DFT results

Calculations on Gd3GaO6 (space group Cmc2_1) with r²SCAN shifted to the HSE06 gap yield a refractive index at 589 nm (along a) of 1.98, a refractive index at 589 nm (along b) of 1.98 and a refractive index at 589 nm (along c) of 2.01. With r²SCAN, we obtain for wurtz-kesterite Ag2FeSiS4 an electron density of states mass of 5.0 m_e, an effective density of conduction states at 300 K of 2.8e+20 per cm³, a distance to the next conduction band of its spin of 0.02 eV, a hole mass of 7.5 m_e, a hole density of states mass of 6.9 m_e and an effective density of valence states at 300 K of 4.6e+20 per cm³. With r²SCAN+rVV10, we obtain for AgMn2Te4 (space group Fd-3m) a site moments (Ag) of -0.06 μB, a site moments (Mn) of 3.92 μB and a site moments (Te) of -0.17 μB. Calculations on Pt3Ge (space group Imma) with r²SCAN yield a states at the Fermi level per eV per atom of its element (Pt 5d) of 0.20, a states at the Fermi level per eV per atom of its element (Ge 4s) of 0.035 and a states at the Fermi level per eV per atom of its element (Ge 4p) of 0.059.